compound & case & method & remark & result \\
\hline
monoclinic zirconia & C–H complex (C_O–H_i), q = +3, 3-coordinate O site, point group C1 & RPBE at r2SCAN's lattice & - & bond length C-H (at the defect) 1.093 Å \\
bare CoSi2(111), ending in a Si-Co-Si trilayer & C atom (bonded to 3 H and C) of intact adsorbed EtCOOH, coverage 0.91 per nm² & r2SCAN+rVV10 & at best metastable, as a reacted form is lower & bond length C-H 1.09 Å; bond length C-C 1.52 Å; height above the adsorbate-free surface's top heavy atom 4.1 Å \\
(101) face of alpha-cristobalite SiO2 with 2.4 O-bound trimethylsilyl groups and 2.4 OH groups per square nanometre & C atom (in a molecule with no bond to the surface; bonded to H and 2 C) of intact adsorbed acetylacetone (enol), adsorbed at a surface density of 0.61 × 10¹⁴ per cm² & r2SCAN+rVV10 & one of several forms of this termination; at best metastable, as a reacted form is lower & bond length C-H 1.08 Å; shortest bond length C-C 1.37 Å; longest bond length C-C 1.42 Å; height above the adsorbate-free surface's top heavy atom 0.9 Å \\
bare RuAl(110) & C atom (in C2H5S; bonded to 3 H and C) of reacted EtSH (split into C2H5S (on Ru) and H (on Ru)), coverage 1.00 per nm² & r2SCAN+rVV10 & other products may be lower & bond length C-H 1.09 Å; bond length C-C 1.51 Å; height above the adsorbate-free surface's top heavy atom 3.8 Å \\
gaseous bis(cyclopentadienyl)ruthenium (RuCp2) & C atom (bonded to H, 2 C and Ru; one of 10 alike), free molecule & r2SCAN+rVV10 & - & bond length C-H 1.08 Å; bond length C-C 1.43 Å; bond length C-Ru 2.18 Å \\
Ru(0001)-p(2×2)-O (θ = 1/4, hcp sites) & C atom (bonded to 2 H, C and Ru; one of 2 alike) of intact adsorbed tricarbonyl(2,3-dimethylbutadiene)ruthenium, adsorbed at a surface density of 0.99 × 10¹⁴ per cm² & r2SCAN+rVV10 & at best metastable, as a reacted form is lower & bond length C-H 1.08 Å; bond length C-C 1.43 Å; bond length C-Ru 2.20 Å; height above the adsorbate-free surface's top heavy atom 2.9 Å \\
Mo(110), with half a layer of O in threefold hollows (2×1) & C atom (bonded to H and 2 C; one of 2 alike) of intact adsorbed thiophene, coverage 0.89 per nm² & r2SCAN+rVV10 & - & bond length C-H 1.08 Å; shortest bond length C-C 1.36 Å; longest bond length C-C 1.42 Å; height above the adsorbate-free surface's top heavy atom 2.9 Å \\
clean C54-TiSi2(001) slab & C atom (bonded to H, 2 C and Hf; one of 2 alike) of intact adsorbed HfCp(NMe2)3, adsorbed at a surface density of 0.64 × 10¹⁴ per cm² & r2SCAN+rVV10 & the thin slab distorts; the surface is metastable, as it has a lower form; partly dissociated, with a bond stretched by over 18% & bond length C-H 1.08 Å; shortest bond length C-C 1.40 Å; longest bond length C-C 1.44 Å; bond length C-Hf 2.54 Å; height above the adsorbate-free surface's top heavy atom 3.6 Å \\
bare Rh(111) & C atom (in C2H5Ga; bonded to 2 H, C and Ga) of reacted GaEt3 (split into C2H5Ga (on Rh) and 2 × C2H5 (on Rh)), coverage 1.01 per nm² & r2SCAN+rVV10 & other products may be lower & bond length C-H 1.09 Å; bond length C-C 1.53 Å; bond length C-Ga 1.97 Å; height above the adsorbate-free surface's top heavy atom 3.9 Å \\
a-InGaZnO4 functionalized with OH at 6.9 groups/nm² & C atom (in C8H25N4Sn; bonded to 3 H and N; one of 8 alike) of reacted Sn(NMe2)4 (turned into C8H25N4Sn (with H from the slab, on Ga and O)), adsorbed at a surface density of 0.86 × 10¹⁴ per cm² & r2SCAN+rVV10 & one small patch, and a learned potential made the glass; the surface is metastable, as it has a lower form; other products may be lower & bond length C-H 1.09 Å; bond length C-N 1.48 Å; height above the adsorbate-free surface's top heavy atom 1.7 Å \\
bare α-Al2O3(0001) & C atom (in C2H5Zn; bonded to 2 H, C and Zn) of reacted ZnEt2 (split into C2H5Zn (on O) and C2H5 (on Al)), coverage 0.73 per nm² & r2SCAN+rVV10 & other products may be lower & bond length C-H 1.09 Å; bond length C-C 1.53 Å; bond length C-Zn 1.95 Å; height above the adsorbate-free surface's top heavy atom 3.0 Å \\
pristine copper (111) substrate & C atom (bonded to H, N and C; one of 2 alike) of intact adsorbed pyridine, adsorbed at a surface density of 1.14 × 10¹⁴ per cm² & r2SCAN+rVV10 & - & bond length C-H 1.09 Å; bond length C-N 1.34 Å; bond length C-C 1.38 Å; height above the adsorbate-free surface's top heavy atom 2.9 Å \\
Ir(111)-(2×2) with 0.25 ML of O in fcc sites & C atom (bonded to H, C and 2 Co, and to Ir of the surface) of intact adsorbed dicobalt hexacarbonyl tert-butylacetylene, adsorbed at a surface density of 0.98 × 10¹⁴ per cm² & r2SCAN+rVV10 & at best metastable, as a reacted form is lower & bond length C-H 1.23 Å; bond length C-C 1.38 Å; shortest bond length C-Co 2.04 Å; longest bond length C-Co 2.13 Å; bond length C-Ir (to the surface) 2.07 Å; height above the adsorbate-free surface's top heavy atom 1.1 Å \\
β-Si3N4(0001) termination carrying 6.0 NH2 + 6.0 NH per nm² & C atom (in C2H4O; bonded to 3 H and C) of reacted MeCHO (turned into C2H6NO (with NH2 from the slab, on Si)), adsorbed at a surface density of 0.67 × 10¹⁴ per cm² & r2SCAN+rVV10 & other products may be lower & bond length C-H 1.09 Å; bond length C-C 1.52 Å; height above the adsorbate-free surface's top heavy atom 1.9 Å \\
gaseous cyclohexene & C atom (bonded to H and 2 C; one of 2 alike), isolated molecule & r2SCAN+rVV10 & - & bond length C-H 1.09 Å; shortest bond length C-C 1.33 Å; longest bond length C-C 1.50 Å \\
monoclinic HfO2(-111) hydroxylated to 2.3 bridged and 2.3 terminal OH groups/nm² & C atom (bonded to 3 H and C) of intact adsorbed EtI, adsorbed at a surface density of 0.76 × 10¹⁴ per cm² & r2SCAN+rVV10 & - & bond length C-H 1.09 Å; bond length C-C 1.50 Å; height above the adsorbate-free surface's top heavy atom 1.9 Å \\
gaseous (hexafluoroacetylacetonato)(vinyltrimethylsilane)copper (Cu(hfac)(vtms)) & C atom (bonded to 3 H and Si; one of 3 alike), isolated molecule & r2SCAN+rVV10 & - & bond length C-H 1.09 Å; bond length C-Si 1.87 Å \\
gaseous triethylborane (BEt3) & C atom (bonded to 3 H and C; one of 3 alike), free molecule & r2SCAN+rVV10 & - & bond length C-H 1.09 Å; bond length C-C 1.53 Å \\
Cl-terminated Si(100)-(2×1) (one Cl per dimer atom) & C atom (in CH3; bonded to 3 H, and to Si of the surface) of reacted AlMe2(OiPr) (split into C4H10AlClO (with Cl from the slab, with no bond to the surface) and CH3 (on Si)), adsorbed at a surface density of 0.85 × 10¹⁴ per cm² & r2SCAN+rVV10 & other products may be lower & bond length C-H 1.09 Å; bond length C-Si (to the surface) 1.88 Å; height above the adsorbate-free surface's top heavy atom -0.1 Å \\
H/Si0.5Ge0.5(100)-(2×1) with two H per dimer, one on each atom & C atom (in C4H12HfO4; bonded to 3 H and O; C-O 1.46 Å) of reacted Hf(OMe)4 (inserted into a surface Ge-Si bond), adsorbed at a surface density of 0.82 × 10¹⁴ per cm² & r2SCAN+rVV10 & one random arrangement of the alloy; other products may be lower & bond length C-H 1.09 Å; height above the adsorbate-free surface's top heavy atom 2.6 Å \\
pristine cobalt (0001) substrate & C atom (in C4H9S; bonded to 2 H and 2 C; one of 2 alike) of reacted BuSH (split into C4H9S (on Co) and H (on Co)), adsorbed at a surface density of 1.19 × 10¹⁴ per cm² & r2SCAN+rVV10 & other products may be lower & bond length C-H 1.10 Å; bond length C-C 1.52 Å; height above the adsorbate-free surface's top heavy atom 3.6 Å \\
gaseous bis(bis(trimethylsilyl)amido)germanium (Ge(hmds)2) & C atom (bonded to 3 H and Si; one of 12 alike), free molecule & r2SCAN+rVV10 & - & bond length C-H 1.09 Å; bond length C-Si 1.87 Å \\
clean TiN(100) & C atom (bonded to H, 2 C and Ru; one of 4 alike) of intact adsorbed tricarbonyl(1,3-cyclohexadiene)ruthenium, adsorbed at a surface density of 0.86 × 10¹⁴ per cm² & r2SCAN+rVV10 & - & bond length C-H 1.09 Å; shortest bond length C-C 1.43 Å; longest bond length C-C 1.51 Å; bond length C-Ru 2.25 Å; height above the adsorbate-free surface's top heavy atom 4.1 Å \\
clean NiSi(010) surface (indexed in Pnma with b as the shortest axis) & C atom (in C3H5O; bonded to 3 H and C) of reacted EtCOOH (split into C3H5O (on Ni and Si) and OH (on Si)), adsorbed at a surface density of 0.89 × 10¹⁴ per cm² & r2SCAN+rVV10 & the thin slab distorts; the surface is metastable, as it has a lower form; other products may be lower & bond length C-H 1.09 Å; bond length C-C 1.53 Å; height above the adsorbate-free surface's top heavy atom 3.8 Å \\